DFT results

compound, symmetry, functional, calculated energy band gap [eV]
In5GaP6, "P3m1, no. 156", r²SCAN, 0.83
D019 Ti3In, "P6_3/mmc, no. 194", HSE, 0.00